First-principles data

Q: What does HSE06 give for monoclinic Ca2MgTeS2 (space group C2/c, No. 15)?
A: The hole effective mass (harmonic mean over directions) is 0.490 m0, the G_Hill is 34.59 GPa, the modulus of elasticity (Hill average) is 85.36 GPa, the ω_max(Γ) of the simulation cell is 312.0 cm-1, the Poisson's ratio from the Hill-averaged bulk and shear moduli is 0.234 and the longitudinal acoustic velocity (polycrystalline average) is 5.449 km/s.

Task: estimate the r²SCAN result for CsRb3Sr2Ca2As4 (space group Fmm2).
Answer: hole effective mass (harmonic mean over directions) 0.981 m0, ω_max(Γ) of the simulation cell 206.3 cm-1 and mixing enthalpy with respect to P-4m2 Rb2SrCaAs2 and P-4m2 Cs2SrCaAs2 1.784 meV per atom

Task: estimate the GGA-PBEsol result for Na2CdI4 (space group I-42m).
Answer: hole effective mass (harmonic mean over directions) 1.227 m0, G_Hill 0.76 GPa, modulus of elasticity (Hill average) 2.11 GPa, elastic stiffness c11 5.65 GPa and elastic stiffness c12 3.10 GPa

Q: What does r²SCAN give for monoclinic K2AcLaS4 (space group P2/m, No. 10)?
A: The hole effective mass (harmonic mean over directions) is 0.831 m0.

Q: What does r²SCAN give for cubic LiBeZrAu (space group F-43m, No. 216) (remark: doubtful)?
A: The hole effective mass (harmonic mean over directions) is 0.803 m0.

Task: estimate the GGA-PBEsol result for trigonal Pb2CaS3 (space group P-3m1, No. 164).
Answer: hole effective mass (harmonic mean over directions) 0.239 m0, G_Hill 33.81 GPa, modulus of elasticity (Hill average) 85.53 GPa, elastic stiffness c11 101.0 GPa and elastic stiffness c12 32.49 GPa

Q: What does r²SCAN give for rhombohedral RbNaPtH2 (space group R3m, No. 160) (remark: doubtful: two programs disagree under PBEsol)?
A: The hole effective mass (harmonic mean over directions) is 6.269 m0.

Q: What does SCAN+rVV10 give for As2S5 (space group Fdd2)?
A: The hole effective mass (harmonic mean over directions) is 0.967 m0.

Task: estimate the LDA result for rhombohedral Zn4HgTe5 (space group R3m, No. 160).
Answer: hole effective mass (harmonic mean over directions) 0.183 m0

Q: What does LDA give for monoclinic YInSi2O7 (space group C2, No. 5)?
A: The hole effective mass (harmonic mean over directions) is 2.260 m0 and the mixing enthalpy with respect to C2/m In2Si2O7 and C2/m Y2Si2O7 is 5.322 meV per atom.

Task: estimate the r²SCAN result for monoclinic In3Ga3SSe5 (space group Cm, No. 8).
Answer: hole effective mass (harmonic mean over directions) 0.318 m0

Task: estimate the GGA-PBEsol result for rhombohedral SrAl2SnO6 (space group R3, No. 146) (remark: doubtful).
Answer: hole effective mass (harmonic mean over directions) 2.175 m0